Calculated properties

Formula, Symmetry, Case, Method, Remark, E_vac − EF [eV]
PuBr3, Cmcm, "2D sheet, 1L nanosheet", rVV10, doubtful, 5.73
(110)-oriented IrVNbTi surface, F-43m, 13.1 Å thick, HSE12s, -, 4.46
(110)-oriented CrW3V4 surface, P4/mmm, 4.3 Å thick, r²SCAN, -, 4.75
(11-20)-oriented ZnNi2Co surface, R-3m, 5.0 Å thick, HSE06, "doubtful: the run may have ended in a false, metastable or unconverged electronic or spin state", 4.16